Simulation summary

[MACE-MPA-0 (machine-learned potential)] TaFeSe4 (Cm, monoclinic) (remark: doubtful: it includes the strain energy of another functional's geometry): ΔHf = -0.48 eV per atom
[PBE] delafossite CoPdO2 (R-3m, rhombohedral), (11-20)-oriented surface, 8.6 Å film: nearest-neighbor distance averaged over all atoms = 1.908 Å, height difference between the highest and lowest nuclei in the film = 7.119 Å, shortest interatomic distance d_min = 1.846 Å
[PBE] AlGa4AsPSb3 (P1, triclinic): ΔHf = -0.23 eV per atom
[LDA+U] tetragonal scheelite BiVO4 (I41/a), (001) surface, 11.6 Å film: valence band maximum below the vacuum level = 7.21 eV